DFT results

Task: estimate the r²SCAN+rVV10 result for Li2VF6 [#62].
Answer: V/N 10.6 Å³/atom

Task: estimate the r²SCANh result for Mg3Ga2Te4O18 [P321].
Answer: net magnetization 0.00 μB per atom

Task: estimate the r2SCAN meta-GGA result for NaNiAl2 [#63].
Answer: formation energy -0.18 eV per atom

Q: What does HSEsol give for W2FeOsGe2 [#115]?
A: The V/N is 15.4 Å³/atom.

Q: What does HSE06 hybrid DFT give for La4Fe2GaAlO12 [#155]?
A: The crystallographic density Dx is 6.79 g/cm3 and the decomposition energy ΔEd (compound minus competing phases) is 16 meV per atom.

Task: estimate the band alignment (HSE06, as a correction to r²SCAN+rVV10) result for a (101) slab of LiAlTe2 [#122] (against: water) (remark: from the mean of two faces 0.9 eV apart; about 0.3 eV more on a face of like energy).
Answer: HSE06 driving force for water oxidation at pH 7 0.59 eV and lower of the HER and OER driving forces at pH 7 for the most stable facet (HSE06) 0.59 eV

Q: What does r2SCAN meta-GGA give for Ti4Nb4Re4Hg3 [I4/mmm]?
A: The V/N is 17.2 Å³/atom.

Q: What does r2SCAN meta-GGA give for PdSiTe2 [I-42d]?
A: The net magnetization is 0.00 μB per atom.

Q: What does r²SCAN+U give for Mg3W2O10 [#60]?
A: The V/N is 11.2 Å³/atom.

Q: What does r²SCAN+rVV10 give for MgBeSn2As4 [#82]?
A: The G is 33 GPa and the Young's modulus is 84 GPa.

Q: What does r²SCAN+U+rVV10 give for Cu2SO4 [I41/a]?
A: The net magnetization is 0.00 μB per atom.

Task: estimate the r²SCAN+rVV10 result for LiIn5Se8 [#216].
Answer: net magnetization 0.00 μB per atom